DFT results

AlN (space group No. 62), NM calculation / r2SCAN meta-GGA / formation energy from the elements: -1.50 eV atom⁻¹ [experimental value: AlN (hexagonal, P63mc): formation enthalpy -318 kJ/mol (298 K)]
Ga2TeF4 (space group No. 15) / r2SCAN+rVV10 / theoretical density: 4.98 g/cm³ / formation energy ΔE_cp relative to the most competing phases: 64 meV/atom / E_coh: 4.00 eV atom⁻¹
Bi2Cd2Mn3In2Ga2Te8 (space group No. 25) / HSE06 hybrid DFT / theoretical smallest direct gap: 0.79 eV
FeGeTe3 (space group No. 29) / r2SCAN+rVV10 / mean atomic volume: 24.7 Å^3/atom
Zn7FeScO10 (space group No. 160) / r2SCAN+U / formation energy from the elements: -1.99 eV atom⁻¹
Mo2CoNiPt3 (space group No. 11) / r2SCAN meta-GGA (remark: the magnetic order is undecided) / magnetization M: 0.17 μB/atom
BiNiO2F (space group No. 74) / r2SCAN+rVV10 / formation energy from the elements: -1.65 eV atom⁻¹
isokite (CaMg(PO4)F), (100)-oriented surface / r2SCAN meta-GGA / ionisation energy: 7.09 eV
BiNbReO6 (110) surface (space group No. 14) / r2SCAN meta-GGA / γ_surf: 0.87 J/m2
C2SO4F4 (space group P21/c), (11-1) surface / r2SCAN+rVV10 / γ_surf: 0.12 J/m2
NiAuSn2Bi4 (space group P3) / r2SCAN+rVV10 / mean atomic volume: 28.1 Å^3/atom
Ni3CuGe3Si (space group No. 6) / r2SCAN+rVV10 / modulus of rigidity: 49.7 GPa / elastic modulus: 133 GPa
Sr3YGaN4 (space group No. 2), NM calculation / r2SCAN meta-GGA / theoretical density: 5.13 g/cm³ / E_coh: 4.49 eV atom⁻¹
Sc2GaO4 (space group No. 14) / r2SCAN meta-GGA / theoretical density: 4.12 g/cm³ / formation energy ΔE_cp relative to the most competing phases: 57 meV/atom / E_coh: 6.38 eV atom⁻¹
Mg3Cd2O5 (space group P21/m) / r2SCAN meta-GGA / theoretical density: 5.62 g/cm³ / formation energy ΔE_cp relative to the most competing phases: 78 meV/atom / E_coh: 4.36 eV atom⁻¹
Mg5Be7As8 (space group No. 111) / HSE06 hybrid DFT / theoretical smallest direct gap: 1.67 eV
NaCaGd2Y3O5Br2Cl4 (space group Cm) / r2SCAN meta-GGA / maximum atomic magnetic moment μ_max: 6.88 μ_B / μ_0M_s: 0.00 T / energy change from FM to the most stable non-FM ordering: -39 meV per magnetic atom
AlGe4 (space group No. 2) / r2SCAN meta-GGA / mean atomic volume: 22.0 Å^3/atom
Rb2Pt3TiI6Cl6 (space group No. 2) / r2SCAN meta-GGA / mean atomic volume: 33.0 Å^3/atom
La4Ti5TcO18 (space group No. 147) / HSE06 hybrid DFT / theoretical density: 5.63 g/cm³ / formation energy ΔE_cp relative to the most competing phases: 50 meV/atom
RhBO3 (space group No. 167) / HSE06 hybrid DFT / theoretical VBM–CBM gap: 3.18 eV
Cu10In4Ga5AlS20 (space group I-4) / a photovoltaic cell's simulation (drift-diffusion, with HSE06's gap and AMSET on r2SCAN's bands) / power conversion efficiency under 638 nm laser illumination: 54.9 % / fill factor under 638 nm laser illumination: 81 % / short-circuit current density J_sc normalized to laser irradiance at 638 nm: 502 mA/W / PV cell open circuit voltage under laser light (λ = 638 nm): 1.35 V
KMoAsS (space group R3m) / HSE06 hybrid DFT / theoretical smallest direct gap: 1.51 eV
VPdGe (space group No. 62) / GGA-PBEsol / modulus of rigidity: 68 GPa / elastic modulus: 178 GPa
Ni2Ir2S5 (space group No. 8) / r2SCAN+rVV10 / magnetization M: 0.00 μB/atom
La2(Te2O4)(SO4)2 (space group No. 2) / r2SCAN+rVV10 / theoretical density: 4.98 g/cm³ / formation energy ΔE_cp relative to the most competing phases: 42 meV/atom / E_coh: 5.12 eV atom⁻¹
Mg3Ti2O6 (space group C2/m) / r2SCAN+U / mean atomic volume: 10.1 Å^3/atom
V5B2As (001) surface (space group No. 140) / GGA-PBEsol / electron work function: 4.48 eV
MnSc2HfSe6 (space group No. 2) / r2SCAN+rVV10 / maximum atomic magnetic moment μ_max: 4.32 μ_B / μ_0M_s: 0.00 T / energy change from FM to the most stable non-FM ordering: -14 meV per magnetic atom
Na2Se2O7 (space group No. 2) / HSE06 hybrid DFT / theoretical smallest direct gap: 5.32 eV / theoretical density: 3.17 g/cm³ / formation energy ΔE_cp relative to the most competing phases: 5 meV/atom
Fe2Ni2Ir (space group No. 194) / r2SCAN meta-GGA / theoretical density: 11.47 g/cm³ / formation energy ΔE_cp relative to the most competing phases: 199 meV/atom / E_coh: 5.11 eV atom⁻¹ / D(E_F): 0.79 per eV per atom
BeAl2Ge2As4 (space group No. 5) / r2SCAN+rVV10 / mean atomic volume: 21.4 Å^3/atom